Calculated properties

crystal	system	method	remark	result
O_i point defect near the interface of a-SiO<sub>2</sub> on a-InGaZnO<sub>4</sub>	4.7 Å into the amorphous InGaZnO4 from interface 1, bonded to 1 Ga + 1 In + 1 O at charge +2, bonded to 2 Ga + 2 In at charge -2, Fermi level at the VBM of amorphous InGaZnO4, against O2 molecules	r²SCAN	one site in one model; its depth differs with its charge; not checked against measurements	formation energy (charge +2) 0.68 eV; formation energy (charge +1) 0.81 eV
Al-terminated NiAl(100) slab with adsorbed cyclo[CCHCHCHCH]	-	RPBE//rev-vdW-DF2	the same calculation in rev-vdW-DF2 missed its lab check	formation energy (against CH4(g) and H2(g)) 5.93 eV
a Si vacancy near the interface of pseudomorphic Ge on Si(001)	2.1 Å into the Si from interface 1, at a site bonded to 4 Si, Fermi level at the VBM of Ge, against Si	HSE	one site in one model; the defect moves or rebonds away from this site; not checked against measurements	formation energy (charge -1) 3.19 eV
near-interfacial H_i defect in the Al<sub>2</sub>O<sub>3</sub>-on-4H-SiC(0001) structure	0.4 Å into the amorphous Al2O3 from interface 2, the C face, (000-1), of 4H-SiC against Al2O3, bonded to 1 C at charge +1, bonded to 1 C at charge -1, Fermi level at the VBM of 4H-SiC, against H2 molecules	HSE	one site in one model; not checked against measurements	formation energy (charge +1) -1.39 eV
SiH2Cl adsorbed on Si-terminated C54-TiSi2(111) precovered with 4.4 CH3CH(CH3)O per nm²	1.36 nm² cell	rev-vdW-DF2	this method missed its lab check on clean surfaces; the surface itself rearranges; the layer rearranges into a higher form than its reference, and a lower one may exist; the layer has a lower arrangement that the search missed; the search may have missed a lower arrangement of the layer	formation energy (against SiH4(g), HCl(g) and H2(g)) -0.36 eV; change in adsorption energy from the clean surface (positive if weaker) 0.98 eV
HCOO adsorbed on Ru(0001) precovered with 1.3 dmpd per nm²	1.59 nm² cell, dmpd: 2,4-dimethylpentadienyl	rev-vdW-DF2	this method missed its lab check on clean surfaces	formation energy (against H2O(g), CH4(g) and H2(g)) 0.58 eV
amorphous indium zinc oxide (1:3 In:Zn) with one O replaced by Cl	at an O site originally bonded to Zn at 1.97 Å, Zn at 1.99 Å, Zn at 2.06 Å, In at 2.22 Å, Fermi level at the conduction band minimum, against ½Cl2 and ½O2	HSE	a learned potential made the glass; not checked against measurements; one site in one model	formation energy (charge +1) 1.11 eV
Hf replacing Al near the interface of an amorphous HfO<sub>2</sub> layer on amorphous Al<sub>2</sub>O<sub>3</sub>	1.1 Å into the amorphous Al2O3 from interface 1, at a site bonded to 5 O, Fermi level at the VBM of amorphous HfO2, against hcp Hf and fcc Al	HSE	one site in one model; not converged with the cell's size; a hybrid's energy for a metal is a doubtful reference; not checked against measurements	formation energy (charge -1) 5.30 eV
NH* on CoSi<sub>2</sub>(111) (Si-terminated) with 9.9 N per nm² pre-adsorbed	1.12 nm² cell	rev-vdW-DF2	this method missed its lab check on clean surfaces; the surface itself rearranges; the layer rearranges into a higher form than its reference, and a lower one may exist; may include a further rebuilding of the surface	formation energy (against NH3(g) and H2(g)) -0.52 eV; change in adsorption energy from the clean surface (positive if weaker) -0.82 eV
Ga replacing Hf near the interface of an amorphous HfO<sub>2</sub> layer on amorphous InGaZn<sub>4</sub>O<sub>7</sub>	6.0 Å into the amorphous HfO2 from interface 2, at a site bonded to 6 O, Fermi level at the VBM of amorphous InGaZn4O7, against α-Ga and hcp Hf	HISS	one site in one model; a charge may be bound only by the small cell; a hybrid's energy for a metal is a doubtful reference; not checked against measurements	formation energy (charge 0) 7.44 eV
interstitial O in amorphous In-Ga-Zn oxide (In:Ga:Zn = 1:3:6)	at a site where it rests at charge 0 as a peroxide ion, with O bonded to Ga at 1.92 Å, Zn at 2.02 Å, and O bonded to Zn at 2.05 Å, Zn at 2.06 Å, In at 2.65 Å, Fermi level at the conduction band minimum, against ½O2	r²SCAN	a learned potential made the glass; not checked against measurements, and a related check on crystals missed; one site in one model; a lower form exists	formation energy (charge -2) -0.87 eV
missing Si atom close to the Si<sub>2</sub>N<sub>2</sub>O/Si(001) heterointerface	9.0 Å into the Si from interface 2, at a site bonded to 4 Si, Fermi level at the VBM of Si, against Si	HISS	one site in one model; not checked against measurements	formation energy (charge +2) 4.17 eV
amorphous indium gallium zinc oxide (In:Ga:Zn = 2:3:1 in atomic ratio) with interstitial oxygen	at a site where it rests at charge 0 as a peroxide ion, with O bonded to Ga at 2.09 Å, In at 2.26 Å, In at 2.42 Å, and O bonded to In at 2.18 Å, In at 2.28 Å, Fermi level at the conduction band minimum, against ½O2	HSE06 (relaxed in HSE06)	a learned potential made the glass; not checked against measurements, and a related check on crystals missed; one site in one model; includes a lasting rearrangement of the glass	formation energy (charge -2) -1.60 eV
SiH<sub>2</sub>I on the Si-terminated tetragonal MoSi<sub>2</sub>(112) surface at an initial Br coverage of 6.5 atoms/nm²	1.24 nm² cell	r²SCAN+rVV10//rev-vdW-DF2	the same calculation in rev-vdW-DF2 missed its lab check on clean surfaces; the surface itself rearranges; the layer has a lower arrangement that the search missed	formation energy (against SiH4(g), HI(g) and H2(g)) -0.75 eV; change in adsorption energy from the clean surface (positive if weaker) 1.07 eV
CH2CH2I adsorbed on Rh(111) precovered with 9.9 F per nm²	1.01 nm² cell	r²SCAN+rVV10//rev-vdW-DF2	the same calculation in rev-vdW-DF2 missed its lab check on clean surfaces; the slab's lower magnetic state isn't used	formation energy (against CH4(g), HI(g) and H2(g)) 0.51 eV
interstitial H in amorphous In-Al oxide (In:Al = 2:1)	mean over sites, Fermi level at the conduction band minimum, against ½H2	r²SCAN	a learned potential made the glass; not checked against measurements	formation energy (charge +1) -0.72 eV; formation energy (charge -1, counting only the hydride at -1) 1.12 eV
atomic O adsorbed on Si-terminated tetragonal WSi2(112) precovered with 9.6 F per nm²	1.24 nm² cell	r²SCAN+rVV10//rev-vdW-DF2	the same calculation in rev-vdW-DF2 missed its lab check on clean surfaces; the surface itself rearranges; may include a further rebuilding of the surface	formation energy (against H2O(g) and H2(g)) -1.55 eV; change in adsorption energy from the clean surface (positive if weaker) -0.48 eV
atomic H adsorbed on Al-terminated Al3Ta(110) precovered with 6.5 I per nm²	1.4 nm² cell	rev-vdW-DF2	this method missed its lab check on clean surfaces; the surface itself rearranges; the layer rearranges into a lower form than its reference	formation energy (against H2(g)) -0.15 eV; change in adsorption energy from the clean surface (positive if weaker) -0.21 eV
OH(ad) on an Ir(211) slab preloaded with 1.6 C5H4Et groups per nm²	1.82 nm² cell	optB88-vdW//rev-vdW-DF2	the same calculation in rev-vdW-DF2 missed its lab check on clean surfaces	formation energy (against H2O(g) and H2(g)) -0.64 eV
amorphous indium gallium oxide (1:2 In:Ga) with one O replaced by Cl	at an O site originally bonded to Ga at 1.88 Å, Ga at 1.94 Å, Ga at 2.03 Å, Ga at 2.07 Å, Fermi level at the conduction band minimum, against ½Cl2 and ½O2	HISS	a learned potential made the glass; not checked against measurements; one site in one model; includes a lasting rearrangement of the glass	formation energy (charge +1) 3.59 eV
RhCl(CO)* on Si-terminated RhSi(011) (MnP prototype, b < a < c) at a preadsorbed Si coverage of 15.2 nm⁻²	1.58 nm² cell	RPBE//rev-vdW-DF2	the same calculation in rev-vdW-DF2 missed its lab check on clean surfaces; an adsorbed state may be short-lived	formation energy (against Rh(s), CH4(g), H2O(g), HCl(g) and H2(g)) 0.27 eV
SiHCl<sub>2</sub>* on NbSi<sub>2</sub>(10-12) (Si-terminated) with 6.5 Br per nm² pre-adsorbed	1.53 nm² cell	r²SCAN+rVV10//rev-vdW-DF2	the same calculation in rev-vdW-DF2 missed its lab check on clean surfaces; the surface itself rearranges	formation energy (against HCl(g), SiH4(g) and H2(g)) -1.32 eV; change in adsorption energy from the clean surface (positive if weaker) 1.26 eV
Ni(iPr-dad) adsorbed on Ni/Si-terminated NiSi(010) (axes b < a < c)	iPr-dad: 1,4-diisopropyl-1,4-diazabutadiene	optB88-vdW//rev-vdW-DF2	the same calculation in rev-vdW-DF2 missed its lab check; the surface itself rearranges	formation energy (against Ni(s), CH4(g), NH3(g) and H2(g)) 4.72 eV
amorphous gallium zinc oxide (5:1 Ga:Zn) with one O replaced by Cl	at an O site originally bonded to Ga at 1.85 Å, Ga at 1.85 Å, Ga at 1.89 Å, Fermi level at the conduction band minimum, against ½Cl2 and ½O2	DD-PBE0	a learned potential made the glass; not checked against measurements; one site in one model; a lower form of another sort isn't counted	formation energy (charge +1) 4.40 eV
oxygen interstitial defect in a-Ga-Zn-O, Ga/Zn = 2/1	at a site where it rests at charge 0 as a peroxide ion, with O bonded to Ga at 1.96 Å, Zn at 2.02 Å, and O bonded to Zn at 1.98 Å, Ga at 1.98 Å, Fermi level at the conduction band minimum, against ½O2	r²SCAN	a learned potential made the glass; not checked against measurements, and a related check on crystals missed; one site in one model; includes a lasting rearrangement of the glass	formation energy (charge -2) -1.98 eV
SiClF* on Si-terminated ZrSi<sub>2</sub>(021) (c < a < b)	-	optB88-vdW//rev-vdW-DF2	the same calculation in rev-vdW-DF2 missed its lab check	formation energy (against HF(g), SiH4(g), HCl(g) and H2(g)) -2.89 eV
OH* on N(CH<sub>3</sub>)<sub>2</sub>-precovered Mo(110), 4.5 N(CH<sub>3</sub>)<sub>2</sub> nm⁻²	1.12 nm² cell	RPBE//rev-vdW-DF2	the same calculation in rev-vdW-DF2 missed its lab check on clean surfaces	formation energy (against H2O(g) and H2(g)) -0.36 eV; change in adsorption energy from the clean surface (positive if weaker) 0.53 eV
near-interfacial H_i defect in the SiO<sub>2</sub>-on-4H-SiC(11-20) structure	2.2 Å into the amorphous SiO2 from interface 1, bonded to 1 O at charge +1, bonded to 1 O at charge -1, Fermi level at the VBM of 4H-SiC, against H2 molecules	r²SCAN	one site in one model; the H stays a proton, with its electrons on the stack's own atoms; its depth differs with its charge; not checked against measurements	formation energy (charge -1) 1.14 eV
an N vacancy near the interface of SiO2 on the polar faces of Al0.25Ga0.75N	3.9 Å into the Al0.25Ga0.75N from interface 1, the metal face, (0001), of Al0.25Ga0.75N against SiO2, at a site bonded to 2 Al + 2 Ga, Fermi level at the VBM of Al0.25Ga0.75N, against N2 molecules	r²SCAN	one site in one model; not checked against measurements	formation energy (charge -1) 7.84 eV
an O vacancy in amorphous In-W oxide (In:W = 5:1)	mean over 3 sites with 1 In around the O site, Fermi level at the conduction band minimum, against ½O2	HSE	a learned potential made the glass; not checked against measurements; single trapped electrons weren't searched, and may be lower in hybrids	formation energy (charge +2) 3.55 eV
K interstitial near the SiO<sub>2</sub>/Si<sub>3</sub>N<sub>4</sub> interface	2.6 Å into the amorphous SiO2 from interface 2, bonded to 7 O at charge +1, Fermi level at the VBM of amorphous Si3N4, against bcc K	HSE	one site in one model; a hybrid's energy for a metal is a doubtful reference; not checked against measurements	formation energy (charge +1) -3.64 eV
Ta(cyclo[CCHCHCHCH]) adsorbed on Si-terminated TaSi2(10-12) precovered with 11.8 Si per nm²	1.53 nm² cell	r²SCAN+rVV10//rev-vdW-DF2	the same calculation in rev-vdW-DF2 missed its lab check on clean surfaces	formation energy (against Ta(s), CH4(g) and H2(g)) 4.39 eV; change in adsorption energy from the clean surface (positive if weaker) -0.29 eV